Calculated properties

Si at the Σ5 (310)[001] symmetric tilt grain boundary in bcc Mo, 1.27 solute atoms per nm² by r2SCAN (remark: this method missed its lab check) → segregation energy at the most stable site, relative to the most stable site in bulk Mo (negative = bound) -0.58 eV